Simulation summary

thermal ALD of RuAl on Al-terminated RuAl(100) from [RuCl2(CO)3]2, then Al(N(CH3)2)3, then H2, doses: 10 Pa for 2 s then 100 Pa for 10 s then 100 Pa for 10 s, with 5 s purges / a mean-field microkinetic model on optB88-vdW//rev-vdW-DF2 (worse than guessing on published processes) (remark: this model missed its lab check; growth from the precursor alone may be false; the model has no sink for the precursor's carbon, so any that stays limits growth; the cycles deposit an excess of the co-reactant's metal, off the film's composition, with solid C favoured; the co-reactant alone keeps depositing its own metal) / net areal density of Al atoms added per cycle at 400 °C: 80 atoms/nm² / net areal density of Ru atoms added per cycle at 400 °C: 0.34 atoms/nm²
dissociation of adsorbed SiH(CH<sub>3</sub>)<sub>3</sub> into adsorbed Si(CH<sub>3</sub>)<sub>3</sub> and H on Cu(111) / r²SCAN+rVV10//rev-vdW-DF2 (remark: not checked against measurements) / energy change of the surface reaction, each species adsorbed on its own: -0.37 eV
α-cristobalite SiO<sub>2</sub>(101) slab with single (Q3) silanols at a coverage of 4.9 nm⁻², C atom (in a molecule with no bond to the surface; bonded to O and 2 C; one of 2 alike) of intact adsorbed acetylacetone (enol), coverage 0.61 × 10¹⁴ cm⁻² / PBEsol ΔSCF on r²SCAN+rVV10 geometries (remark: its lab check passed, but had no case like this) / BE(C 1s) relative to E<sub>vac</sub> of the surface prior to adsorption (single-line experimental calibration): 293.11 eV
bare Ru(0001) slab, C atom (in C9H15Pt; bonded to 3 C and Pt) of the adsorbed product of the step Pt(MeCp)Me3 → C9H15Pt* + H* (Pt(MeCp)Me3 dissociates at a C-H bond of the ring's methyl), coverage 0.99 × 10¹⁴ cm⁻² / r²SCAN ΔSCF on r²SCAN+rVV10 geometries (remark: its lab check passed, but had no case like this; the product may have lower forms) / BE(C 1s) relative to the Fermi edge with single-line experimental calibration: 285.42 eV
(311) twin boundary in rutile TiO2 / HSE06 (remark: from thin grains and few k-points, so it can be tenths of an eV off; the two grains' band edges are offset, which narrows the gap; may depend on the cell's size) / computed E<sub>g</sub>: 3.58 eV / highest occupied eigenvalue relative to the bulk VBM: -0.14 eV / E<sub>LUL</sub> − E<sub>CBM</sub>,bulk: 0.09 eV
monoclinic (P21/c) ZrO2 with La on 12.5% of the cation sites and compensating vacancies on 3.12% of the O sites, clamped to the polar phase's (001) plane at -2% biaxial strain, in its own lowest orientation, one quasi-random Zr28La4O62 cell / r²SCAN+rVV10 / La effective coordination number: 6.5 / average first-shell bond length of La: 2.384 Å / Zr effective coordination number: 6.3 / average first-shell bond length of Zr: 2.118 Å / O effective coordination number: 3.2 / average first-shell bond length of O: 2.131 Å
vacancy-compensated Yb-doped HfO<sub>2</sub> in the antipolar Pbca structure, 12.5% Yb on cation sites, 3.12% V_O on O sites, fully relaxed, single Hf<sub>28</sub>Yb<sub>4</sub>O<sub>62</sub> SQS / r²SCAN+rVV10 / Yb effective coordination number: 6.7 / average first-shell bond length of Yb: 2.254 Å / Hf effective coordination number: 6.6 / average first-shell bond length of Hf: 2.125 Å / O effective coordination number: 3.4 / average first-shell bond length of O: 2.135 Å
cyclo[CH(SiH<sub>2</sub>)CHCHCHCH]* on Si-terminated CoSi<sub>2</sub>(111) / rev-vdW-DF2 / maximum C–C bond distance in the adsorbate: 1.54 Å
Al-substituted m-phase ZrO<sub>2</sub> (P21/c) with an Al cation fraction of 6.25% and a compensating O-vacancy fraction of 1.56%, fully relaxed, single Zr<sub>30</sub>Al<sub>2</sub>O<sub>63</sub> SQS / r2SCAN (remark: not checked against measurements) / ΔE vs. Pca2_1: -43.3 meV per formula unit
Al<sub>3</sub>Ti (#139), Cu<sub>Al</sub> defect, Al site, Wyckoff position 4d, Al3Ti-type (D0_22) / PBEsol + defect scattering theory (remark: not checked against measurements) / Tr(Δρ<sub>0</sub>)/(3c) (c → 0): 5.80 μΩ cm per at.%
isolated N⁰–Cr⁰ atom pair, energetically most favorable electronic state identified / scalar-relativistic r²SCAN / E<sub>HOMO</sub> at R = 0.1 Å: -3.60 eV / E<sub>HOMO</sub> at R = 0.125 Å: -3.33 eV / E<sub>HOMO</sub> at R = 0.15 Å: -3.16 eV / E<sub>HOMO</sub> at R = 0.2 Å: -2.97 eV / E<sub>HOMO</sub> at R = 0.25 Å: -2.88 eV / E<sub>HOMO</sub> at R = 0.3 Å: -2.86 eV
amorphous InGaZnO4 (cooled at 270 K/ps), In atom (neighbours O at 2.02, 2.10, 2.12, 2.14 and 2.43 Å; nearest metal Zn at 2.89 Å; 2.45 Å from the defect) at an O vacancy (charge +2; the missing O was bonded to 2 In and 1 Zn; nearest metals Zn at 2.0 Å, In at 2.5 Å, In at 2.6 Å, Zn at 2.8 Å and Zn at 3.0 Å) / r2SCAN (remark: such values missed their lab check, which had only other elements; a learned potential made the glass; includes a lasting rearrangement of the glass) / ¹¹⁵In quadrupolar coupling constant C_Q: -131 MHz / electric field gradient asymmetry parameter: 0.73
wurtzite ZnO (P63mc), Bi on Zn's site, charge +1, no free-carrier scattering, 1e20 defects/cm³ / PBEsol (partly with r²SCAN force constants) + T-matrix and Boltzmann transport (remark: the same calculation in r2SCAN missed its lab check on dopants that give free carriers; the defect's scattering is probably a little low) / mean defect scattering rate of 1.5 THz phonons: 280 ns⁻¹ / mean defect scattering rate of 2 THz phonons: 61 ns⁻¹ / mean defect scattering rate of 3 THz phonons: 52 ns⁻¹ / mean defect scattering rate of 4 THz phonons: 41 ns⁻¹
gaseous Al(NMe3), name: (trimethylamine)aluminium / B2GP-PLYP-D3(BJ)//ωB97X-D3(BJ) (remark: not checked against measurements) / IE_v: 4.59 eV / adiabatic ionization energy (AIE): 4.54 eV
c-Si, (V<sub>Si</sub>–Li<sub>i</sub>) defect complex, net magnetization 2 μB (q = +1), 3 μB (q = 0) / HISS (remark: the spin is unsure; such values missed their lab check) / emission bandwidth at 0 K for electron capture by a center of charge +1: 0.12 eV
amorphous Si3N4 with 4.3 NH2 and 4.3 NH per nm², etch step (*N)2SiF2 + HF(g) + HF(g) → (*N)SiF3 + *NH + HF(g) (HF breaking the Si-N back bond, with a second HF as the proton's relay; once the site has reacted with 1 HF), at the Si that starts bonded to F at 1.59, F at 1.61, N at 1.73 and N at 1.75 Å, whose 1.73 Å bond breaks, 1.16 nm² cell / r²SCAN+rVV10 (remark: one patch of a glass that a learned potential made; one site of one small amorphous model; the surface is metastable, as it has a lower form) / highest occupied level of the slab relative to the vacuum level before reaction: -4.89 eV / lowest unoccupied level of the slab relative to the vacuum level before reaction: -0.87 eV
surface-fluorinated (-111)-oriented monoclinic HfO<sub>2</sub> (fluorine areal density 18.3 nm⁻²), surface F atom (bonded to Hf, and to Hf of the adsorbate; 0.1 Å below the adsorbate-free surface's top heavy atom) beside intact adsorbed HfCl4, coverage 0.76 × 10¹⁴ cm⁻² / PBEsol ΔSCF on r²SCAN+rVV10 geometries (remark: its lab check passed, but had no case like this; the surface is metastable, as it has a lower form; partly dissociated, with a bond stretched by over 18%; a bond of the surface opens) / BE(F 1s) relative to E<sub>vac</sub> of the surface prior to adsorption (single-line experimental calibration): 691.82 eV
B3-type AlN with B at 16.7% cation-site occupancy, fully relaxed, single Al<sub>40</sub>B<sub>8</sub>N<sub>48</sub> SQS / r2SCAN (remark: not checked against measurements) / a lattice parameter: 4.251 Å
gas-phase dissociative electron attachment e⁻ + Ti(NH2)(NMe2) → Ti(NH2) + NMe2⁻ / PBE0-D3(BJ)//ωB97X-D3(BJ) (remark: not checked against measurements; a structure keeps a stray imaginary mode) / minimum energy thermochemically required for the reaction at 0 K: 3.04 eV
Si(OSiH<sub>3</sub>)(SiH<sub>3</sub>)(OH)–H molecule in an aqueous medium, starting species, no attack yet on the dash-marked bond / ωB97M-V/SMD//B3LYP-D4 / Wiberg index of the scissile Si–H bond to the leaving group: 0.89 / central Si atomic charge (IAO): 1.25 e / IAO partial charge of the leaving hydrogen atom: -0.18 e / highest occupied molecular orbital (HOMO) energy: -9.760 eV / ε<sub>LUMO</sub> (orbital may be diffuse): 0.851 eV
initially bare Si0.5Ge0.5(100), with buckled dimers (p(2×2)), after adsorbing 6.5 HF per nm², removal of one surface atom as SiF3(g), simulation cell with a 1.23 nm² cross-section parallel to the surface / HSE06//r²SCAN+rVV10 (remark: not checked against measurements; a rebuilt layer, which a real surface needn't reach; an upper bound; one random arrangement of the alloy) / removal energy at the easiest site found, with any ligands taken from the surface: 2.42 eV
gas-phase ion-pair formation e⁻ + AlMe2(OSiMe3) → AlMe2⁺ + OSiMe3⁻ + e⁻ / B2GP-PLYP-D3(BJ)//ωB97X-D3(BJ) (remark: not checked against measurements) / minimum energy thermochemically required for the reaction at 0 K: 9.08 eV
hydroxylated α-Al<sub>2</sub>O<sub>3</sub>(0001) termination with 15.3 μ-OH/nm², O atom (in C8H8O2Ru; bonded to C; one of 2 alike) of the adsorbed product of the step Ru(chd)(CO)3 → Ru(chd)(CO)2* + CO (chd = 1,3-cyclohexadiene), coverage 0.73 × 10¹⁴ cm⁻² / HSE06 ΔSCF on r²SCAN+rVV10 geometries (remark: not checked against measurements; the product may have lower forms) / core-level O 1s binding-energy shift (relative to O bonded to C in gaseous Ru(chd)(CO)3): -1.84 eV
AlN (#186), wurtzite phase, under negative hydrostatic pressure / r2SCAN / negative pressure −P at an average linear strain of 12%: 36.7 GPa / negative pressure −P at an average linear strain of 13%: 37.5 GPa / negative pressure −P at an average linear strain of 13.5%: 37.7 GPa / negative pressure −P at an average linear strain of 13.8%: 37.7 GPa
hydrogen-terminated 4H-SiC (000-1) with bilayer-height steps, reaction H* + H* → H2(g) (recombinative desorption) at an atom of a step's edge and the lower terrace's nearest (Si-H and C-H), cell cross-section 2.62 nm² parallel to the surface / r²SCAN+rVV10 (remark: not checked against measurements; a state with two lone dangling bonds may have a lower, spin-polarized form) / reaction energy to the separated products: 3.57 eV
gaseous GeCl(OH)3, name: chlorotrihydroxygermane / ωB97M-V without VV10//ωB97X-D3(BJ) / molecular dipole moment: 1.01 D
dissociation of adsorbed CH<sub>3</sub>O into adsorbed HCHO and H on Co(0001) / RPBE//rev-vdW-DF2 (remark: not checked against measurements) / energy change of the surface reaction, each species adsorbed on its own: 0.56 eV
decomposition of adsorbed Al(acac)I to adsorbed Al(acac) and an adsorbed iodine atom on the Al/Ni-terminated (110) surface of NiAl, acac: acetylacetonate / rev-vdW-DF2 (remark: this method missed its lab check; the saddle has no imaginary mode on a rigid slab; an earlier saddle may be higher) / activation energy from the adsorbed reactant: 0.22 eV
formation of cyclo[CH(SiCl)CHCHCHCH]* and Cl* from cyclo[CH(SiCl<sub>2</sub>)CHCHCHCH]* on the Sc/Si-terminated ScSi(010) slab (bulk axes c < a < b) / r²SCAN+rVV10//rev-vdW-DF2 (remark: the same calculation in rev-vdW-DF2 missed its lab check; the program warned about an electronic state; the saddle is mainly another motion than the bond's breaking; further bonds break past the saddle) / activation energy from the adsorbed reactant: 0.51 eV
rutile SnO<sub>2</sub> (#136), Zr<sub>Sn</sub> defect, charge 0, atom: O with 2 Sn at 2.05 to 2.07 Å and 1 Zr at 2.09 Å, 2.1 Å from the defect / r2SCAN / ground-state q<sub>Bader</sub>(O): -1.31 e / defect-induced change in the Bader charge on oxygen: -0.02 e
amorphous InGaZnO_x (In/Ga/Zn molar ratio 1/1/2), O atom (bonded to 1 In, 1 Ga and 1 Zn; 3.76 Å from the defect) at interstitial H (charge -1; as a hydroxyl; nearest metals Zn at 2.3 Å, Zn at 2.4 Å, In at 2.5 Å, Zn at 2.8 Å and Zn at 3.1 Å) / HSE06 on r²SCAN geometries (remark: such values missed their lab check; a learned potential made the glass; metals trap two of the electrons, and in HSE06 such forms are almost never as stable as charge +1) / ¹⁷O NMR quadrupolar coupling parameter C_Q: 3.88 MHz
indium zinc oxide (amorphous, 1 In per 3 Zn), O atom (bonded to 2 In and 1 Zn; to 3 In and 1 Zn without the defect; 3.66 Å from the defect) at interstitial H (charge -1; as a hydroxyl; nearest metals Zn at 2.4 Å, Zn at 2.4 Å, In at 2.5 Å, In at 2.6 Å and Zn at 3.4 Å) / LAK on r²SCAN geometries (remark: such values missed their lab check; a learned potential made the glass; it may ionize in a larger cell; metals trap two of the electrons, and in HSE06 such forms are almost never as stable as charge +1) / ¹⁷O NMR quadrupolar coupling parameter C_Q: 5.01 MHz